First-principles data

* Zn3Al in R-3m: r2SCAN V/N 14.8 A^3/atom
* Ba3Mn2O5Br in P4/mmm, no. 123: r2SCAN+rVV10 V/N 17.8 A^3/atom
* Ti2Pd2Sn in P4/mbm, no. 127: r2SCAN V/N 17.0 A^3/atom
* RbMgSb in P4/nmm: PBE V/N 34.9 A^3/atom
* ReMn2H6 in Fm-3m, no. 225: r2SCAN+rVV10 V/N 7.7 A^3/atom
* Tb2MgCoO6 in P2_1/c, no. 14: r2SCAN+U V/N 10.8 A^3/atom
* Li4Pt2SnSi in P-4m2, no. 115: r2SCAN V/N 14.1 A^3/atom
* Mn2NF in I-42d, no. 122: r2SCAN+U V/N 14.3 A^3/atom